Computed values

At the the RPA on formation and cohesion (on PBEsol's orbitals) level, Pt2SrGe2 (P4/nmm, tetragonal) shows a RPA energy of formation ΔEf of -0.78 eV atom⁻¹.